The reaction H(g) → H(surface) on initially clean W(110) after adsorption of 10.6 H atoms per nm² (0.85 nm² cell) was studied in rev-vdW-DF2//r2SCAN+rVV10 (remark: r2SCAN+rVV10 missed its lab check), where its mean reaction energy (from zero up to this coverage) equals -3.15 eV.